| Compound | Symmetry | Case | Theory | Electron effective mass m* [m0] |
|---|---|---|---|---|
| antifluorite potassium selenide | - | lattice fixed to that of K2S | DFT-PBE | 0.32 |
| Li4Zn4AsP3 | #215 | - | DFT-PBEsol | 0.29 |